{"formula": "KLuS2(10-11) with a ZnF2(100) overlayer", "xc": "r²SCAN+rVV10 with HSE06 band edges", "valence offset (film less substrate) [eV]": -3.23, "conduction offset (film less substrate) [eV]": -0.361}